| Compound | Symmetry | Theory | Shear modulus G [GPa] | E [GPa] |
|---|---|---|---|---|
| Sr2ZnAl intermetallic | Amm2 | r²SCAN+rVV10 | 17 | 43 |
| Ge3Te4 | R-3m | r²SCAN+rVV10 | 8 | 24 |
| Suzuki-type Li6MgBr8 | - | r2SCAN meta-GGA | 16 | 40 |
| LaRhSbO6 | P312 | r2SCAN meta-GGA | 54 | 144 |
| Fe11TiO16 (iron titanium oxide) | Pnnm | r²SCAN+U | 65 | 174 |
| Hf6CN2 | P-31m | r2SCAN meta-GGA | 49 | 135 |
| LaMgGa intermetallic | P-62m | DFT (PBEsol) | 35 | 87 |
| 6H-perovskite LiBa3Os2O9 | - | r2SCAN meta-GGA | 37 | 99 |
| LiGa | Fd-3m | r2SCAN meta-GGA | 41 | 98 |
| Zr4Cu3 | I4/mmm | r2SCAN meta-GGA | 43 | 115 |
| KGe (potassium germanide) | I4_1/acd | r2SCAN meta-GGA | 11 | 27 |
| ScRhSi2 | Pnma | r2SCAN meta-GGA | 94 | 233 |
| Heusler Co2NbAl | Fm-3m | r2SCAN meta-GGA | 111 | 282 |
| delafossite CuGaO2 | R-3m | r2SCAN meta-GGA | 66 | 177 |
| Sr2TeBr2 | R-3m | r²SCAN+rVV10 | 10 | 25 |
| InSnSb (indium tin antimonide) | P3m1 | r²SCAN+rVV10 | 24 | 62 |
| ZnIn2O4 | P4122 | r2SCAN meta-GGA | 50 | 136 |
| Co5Al6 intermetallic | Immm | r2SCAN meta-GGA | 112 | 269 |
| Y3ScO | Pm-3m | r2SCAN meta-GGA | 38 | 95 |
| Tl3TaSe4 (thallium tantalum selenide) | I-43m | r²SCAN+rVV10 | 8 | 21 |
| ZnMoO4 (zinc molybdenum oxide) | P2/c | r²SCAN+U | 40 | 110 |
| Hf2Se (hafnium selenide) | P6_3/mmc | r²SCAN+rVV10 | 76 | 191 |
| Bi2ScSe4Cl | C2/m | r²SCAN+rVV10 | 21 | 53 |
| Cu2CoO4 (copper cobalt oxide) | Fd-3m | r²SCAN+U | 66 | 177 |